Calculations on β-Ga2O3 (C2/m) with F on 2.78% of the O sites (1.6×10²¹ cm⁻³) (periodic array of neutral dopants, site beside 3 Ga (1 of them tetrahedral), at the undoped r2SCAN lattice, site symmetry m, no spin-orbit coupling) with LAK on r²SCAN geometries (remark: the same calculation in HSE06 missed its lab check; another form is close in energy, and other methods may prefer it) yield a calculated change in the gap between the host-like VBM and CBM on doping of -0.092 eV. With HSE06 on r²SCAN geometries, we obtain for SiGe (F-43m) with Bi on 3.12% of the Ge sites (7.3×10²⁰ cm⁻³) (ordered alloy, periodic array of neutral dopants, at the undoped r2SCAN lattice, no spin-orbit coupling) (remark: this method missed its lab check) a calculated change in the gap between the host-like VBM and CBM on doping of -0.072 eV. With r²SCAN, we obtain for Te-doped Si3Ge (P-4m2, 6.25% of Ge sites substituted, 7.5×10²⁰ cm⁻³) (atomically ordered alloy, neutral dopants on a regular lattice, r2SCAN cell of the dopant-free crystal, SOC off) (remark: the same calculation in HSE06 missed its lab check) a calculated change in the gap between the host-like VBM and CBM on doping of -0.225 eV. With r²SCAN, we obtain for β-Ga2O3 (space group C2/m) doped with 1.6×10²¹ cm⁻³ Ge (4.17% substitution on the Ga sublattice) (periodically repeated neutral dopants, site with 4 O neighbors and point symmetry m, r2SCAN lattice constants of the pristine host, no SOC) (remark: the same calculation in HSE06 missed its lab check; another form is close in energy, and other methods may prefer it) a calculated change in the gap between the host-like VBM and CBM on doping of -0.119 eV. With HSE06 on r²SCAN geometries, we obtain for SnO2 (P42/mnm) with H on 1.56% of the O sites (8.6×10²⁰ cm⁻³) (periodic array of neutral dopants, at the undoped r2SCAN lattice, no spin-orbit coupling) (remark: this method missed its lab check) a calculated change in the gap between the host-like VBM and CBM on doping of 0.113 eV. Calculations on In-doped Si3Ge (P-4m2, 2.08% of Si sites substituted, 7.5×10²⁰ cm⁻³) (ordered alloy, periodic array of neutral dopants, site beside 2 Si and 2 Ge, at the undoped r2SCAN lattice, site symmetry mm2, no spin-orbit coupling) with LAK on r²SCAN geometries (remark: the same calculation in HSE06 missed its lab check; another form is close in energy, and other methods may prefer it) yield a calculated change in the gap between the host-like VBM and CBM on doping of -0.132 eV. With TASK on r²SCAN geometries, we obtain for InAs (F-43m) with Si on 3.12% of the As sites (5.6×10²⁰ cm⁻³) (periodic array of neutral dopants, at the undoped r2SCAN+rVV10 lattice, no spin-orbit coupling) (remark: the same calculation in HSE06 missed its lab check) a calculated change in the gap between the host-like VBM and CBM on doping of 0.007 eV. Calculations on Pb-doped SnO2 (P42/mnm, 6.25% of Sn sites substituted, 1.7×10²¹ cm⁻³) (neutral dopants in a periodic supercell, undoped r2SCAN lattice parameters, without SOC) with LAK on r²SCAN geometries (remark: the same calculation in HSE06 missed its lab check) yield a calculated change in the gap between the host-like VBM and CBM on doping of -0.192 eV. Calculations on As-doped SnO2 (P42/mnm, 4.17% of Sn sites substituted, 1.1×10²¹ cm⁻³) (neutral dopants in a periodic supercell, undoped r2SCAN lattice parameters, without SOC) with LAK on r²SCAN geometries (remark: the same calculation in HSE06 missed its lab check) yield a calculated change in the gap between the host-like VBM and CBM on doping of -0.356 eV. Calculations on Ge:Te (Fd-3m, [Te] = 6.8×10²⁰ cm⁻³, 1.56% of Ge sites) (non-SOC calculation, ordered array of neutral impurities, host at its undoped r2SCAN lattice constants, conduction band edge defined at L) with TASK on r²SCAN geometries (remark: the same calculation in HSE06 missed its lab check; the band edge that is followed isn't the host's outermost in this method) yield a calculated change in the gap between the host-like VBM and CBM on doping of -0.025 eV. Calculations on 2H-WS2 (P63/mmc) substitutionally doped with nitrogen to 5.7×10²⁰ cm⁻³ (1.56% of the sulfur sites) (layered bulk, neutral dopants in a periodic supercell, undoped r2SCAN+rVV10 lattice parameters, without SOC) with r²SCAN on r²SCAN+rVV10 geometries (remark: the same calculation in HSE06 missed its lab check) yield a calculated change in the gap between the host-like VBM and CBM on doping of -0.088 eV. Calculations on crystalline germanium (Fd-3m) doped to 1.4×10²¹ cm⁻³ with substitutional antimony (3.12 atomic percent) (non-SOC calculation, ordered array of neutral impurities, host at its undoped r2SCAN lattice constants, conduction band edge defined at L) with LAK on r²SCAN geometries (remark: the same calculation in HSE06 missed its lab check) yield a calculated change in the gap between the host-like VBM and CBM on doping of -0.003 eV. With HSE06 on r²SCAN geometries, we obtain for cubic In2O3 (Ia-3) doped with 1.9×10²¹ cm⁻³ Sc (6.25% of the In sites) (r2SCAN cell dimensions of the dopant-free crystal, periodic neutral dopants on 6-coordinate sites with O ligands, local point group 2, spin-orbit effects excluded) (remark: this method missed its lab check; another form is close in energy, and other methods may prefer it) a calculated change in the gap between the host-like VBM and CBM on doping of 0.187 eV. With TASK on r²SCAN geometries, we obtain for F-43m InP with [Mg_In] = 1.2×10²¹ cm⁻³ (6.25% of In sites) (periodically repeated neutral impurity, at the pure host's r2SCAN+rVV10 lattice constants, SOC not included) (remark: the same calculation in HSE06 missed its lab check) a calculated change in the gap between the host-like VBM and CBM on doping of 0.125 eV. With LAK on r²SCAN geometries, we obtain for GaN (P63mc) with O on 6.25% of the N sites (2.7×10²¹ cm⁻³) (periodic array of neutral dopants, at the undoped r2SCAN lattice, no spin-orbit coupling) (remark: the same calculation in HSE06 missed its lab check) a calculated change in the gap between the host-like VBM and CBM on doping of -0.348 eV. Calculations on heavily beryllium-doped ZnO (P63mc, 6.25% of the zinc replaced, 2.6×10²¹ dopant atoms/cm³) (neutral dopants in a periodic supercell, undoped r2SCAN lattice parameters, without SOC) with HSE06 on r²SCAN geometries (remark: this method missed its lab check) yield a calculated change in the gap between the host-like VBM and CBM on doping of 0.089 eV. Calculations on GaAs:Be (F-43m, N_Be = 8.1×10²⁰ cm⁻³, 3.7% of Ga sites) (neutral dopants in a periodic supercell, undoped r2SCAN lattice parameters, without SOC) with TASK on r²SCAN geometries (remark: the same calculation in HSE06 missed its lab check) yield a calculated change in the gap between the host-like VBM and CBM on doping of 0.023 eV. With r²SCAN, we obtain for Sb-doped Si3Ge (P-4m2, 1.5×10²¹ cm⁻³, 4.17% of Si sites substituted) (ordered alloy, periodic array of neutral dopants, site beside 2 Si and 2 Ge, at the undoped r2SCAN lattice, site symmetry mm2, no spin-orbit coupling) (remark: the same calculation in HSE06 missed its lab check; another form is close in energy, and other methods may prefer it) a calculated change in the gap between the host-like VBM and CBM on doping of -0.011 eV. Calculations on SiGe (F-43m) with Al on 3.7% of the Si sites (8.7×10²⁰ cm⁻³) (ordered alloy, periodic array of neutral dopants, at the undoped r2SCAN lattice, no spin-orbit coupling) with r²SCAN (remark: the same calculation in HSE06 missed its lab check) yield a calculated change in the gap between the host-like VBM and CBM on doping of -0.066 eV. Calculations on Sn-doped Si3Ge (P-4m2, 3.12% of Ge sites substituted, 3.8×10²⁰ cm⁻³) (atomically ordered alloy, neutral dopants on a regular lattice, r2SCAN cell of the dopant-free crystal, SOC off) with TASK on r²SCAN geometries (remark: the same calculation in HSE06 missed its lab check) yield a calculated change in the gap between the host-like VBM and CBM on doping of -0.024 eV. Calculations on P-substituted 4H-SiC (P63mc, dopant concentration 7.6×10²⁰ cm⁻³, 1.56% of C positions) (neutral dopant in a periodic supercell, hexagonal site with 4 Si neighbors, undoped r2SCAN lattice parameters, 3m site symmetry, without SOC) with TASK on r²SCAN geometries (remark: the same calculation in HSE06 missed its lab check; another form is close in energy, and other methods may prefer it) yield a calculated change in the gap between the host-like VBM and CBM on doping of -0.101 eV. With LAK on r²SCAN geometries, we obtain for SnO2 (P42/mnm) with As on 6.25% of the Sn sites (1.7×10²¹ cm⁻³) (periodic array of neutral dopants, at the undoped r2SCAN lattice, no spin-orbit coupling) (remark: the same calculation in HSE06 missed its lab check) a calculated change in the gap between the host-like VBM and CBM on doping of -0.536 eV. Calculations on SiGe (F-43m) with N on 3.7% of the Ge sites (8.7×10²⁰ cm⁻³) (ordered alloy, periodic array of neutral dopants, at the undoped r2SCAN lattice, site symmetry 3m, no spin-orbit coupling) with r²SCAN (remark: not checked against measurements; another form is close in energy, and other methods may prefer it; other states lie between the host-like edges) yield a calculated change in the gap between the host-like VBM and CBM on doping of -0.016 eV. With TASK on r²SCAN geometries, we obtain for InP:Si (F-43m, N_Si = 7.3×10²⁰ cm⁻³, 3.7% of In sites) (periodically repeated neutral impurity, at the pure host's r2SCAN+rVV10 lattice constants, SOC not included) (remark: the same calculation in HSE06 missed its lab check) a calculated change in the gap between the host-like VBM and CBM on doping of -0.196 eV.